Compound; Space group; Theory; Result
Y₃Al₂Ge₄; P1̄; r2SCAN; product of resistivity and electron mean free path along the least favourable axis 33.4 ×10⁻¹⁶ Ω m²
KTl₄Np₃O₁₂; Im3̄m; HSE06; largest sphere-integrated Np moment magnitude 0.87 μ_B
YSc₄In₁₅; P4/mmm; r2SCAN; "real part of the relative permittivity at 633 nm -17; Im(ε) at 633 nm 29"
Sr₂PdZn₃Ga₄; P4̄m2; r2SCAN; "volume-normalised absorption cross-section of a small spherical particle in water over 400–700 nm 22 μm²/μm³; volume-normalised absorption cross-section of a small spherical particle in water over 700–1350 nm 4.3 μm²/μm³"
Sc₂NiAl₄Si₂; I4/mmm; r2SCAN; "occupation n_3d per Sc atom 2.0; barycentre of the filled part of the Sc 3d band referenced to the Fermi energy -2.22 eV; occupation n_3d per Ni atom 8.9; barycentre of the filled part of the Ni 3d band referenced to the Fermi energy -3.30 eV; occupation n_3p per Al atom 2.2; barycentre of the filled part of the Al 3p band referenced to the Fermi energy -4.69 eV"
Ca₂FeCrO₅; Pnma; r2SCAN+U shifted to the HSE06 gap; "E_onset (direct absorption, α = 1/μm) 3.49 eV; calculated onset energy in excess of the band gap Eg 0.50 eV; E_onset (direct absorption, α = 10/μm) 3.80 eV; linear absorption coefficient (direct transitions, 589 nm) 0.00 per μm; ideal solar cell efficiency for a 0.5 μm thick absorber with direct absorption only 1.6 %"
HfZrB₃; Cmcm; r2SCAN; "real part of the relative permittivity at 633 nm 5.8; Im(ε) at 633 nm 18"
La₂O(CN₂)₂; C2/c; r2SCAN; splitting of the top two valence bands 0.00 eV
Li₃PuAs₂; P3̄m1; r2SCAN; "local magnetic moment on Pu 4.88 μ_B; local magnetic moment on As -0.07 μ_B"
Sr3In2GeSi; Imm2; r2SCAN; product of resistivity and electron mean free path along the least favourable axis 352 ×10⁻¹⁶ Ω m²
K₁₁In₆Bi₉; P1̄; r2SCAN+rVV10; calculated E_gap 0.3 eV
Tl₂AsHS₄; P1; HSE06; "calculated minimum vertical gap between the valence and conduction bands 2.64 eV; calculated band gap including spin-orbit coupling 2.24 eV; calculated direct gap Eg,dir with spin-orbit coupling included 2.50 eV"